Task: estimate the GGA-PBEsol result for the (11-20) surface plane of hafnium nickel germanide (HfNiGe) (space group P6<sub>3</sub>mc, hexagonal) (8.1 Å slab).
Answer: E<sub>surf</sub> 2.36 J/m2

Task: estimate the GGA-PBEsol result for the (11-20) surface plane of Ti-Nb-Mo-Ru compound TiNbMo<sub>4</sub>Ru<sub>2</sub> (space group R-3m, rhombohedral) (11.0 Å slab).
Answer: E<sub>surf</sub> 2.66 J/m2

Q: What does GGA-PBEsol give for the (10-10) surface plane of Yb-Au-In compound YbAuIn (space group P-62m, hexagonal) (20.2 Å slab)?
A: The E<sub>surf</sub> is 1.12 J/m2.

Q: What does PET-OMat-S (machine-learned potential) give for the (001) surface plane of zirconium dodecaboride (space group Fm-3m, cubic) (11.0 Å slab)?
A: The E<sub>surf</sub> is 3.44 J/m2.

Task: estimate the HSE result for the (100) surface plane of barium platinum silicide (BaPt<sub>4</sub>Si<sub>4</sub>) (space group I4/m, tetragonal) (8.4 Å slab) (remark: doubtful: it includes the strain energy of another functional's geometry).
Answer: E<sub>surf</sub> 1.30 J/m2

Task: estimate the GGA-PBEsol result for the (001) surface of MgHf2O5 (space group Cmcm) (10.4 Å film).
Answer: E<sub>surf</sub> 1.83 J/m2

Task: estimate the MACE-MPA-0 (machine-learned potential) result for the (11-20) surface plane of lithium ruthenium oxide (LiRuO<sub>3</sub>) (space group R3c, rhombohedral) (5.0 Å slab).
Answer: E<sub>surf</sub> 0.90 J/m2

Task: estimate the WC result for the (001) surface plane of niobium gallium carbide (Nb<sub>3</sub>Ga<sub>2</sub>C) (space group P4<sub>1</sub>32, cubic) (7.0 Å slab) (remark: doubtful: it includes the strain energy of another functional's geometry).
Answer: E<sub>surf</sub> 2.66 J/m2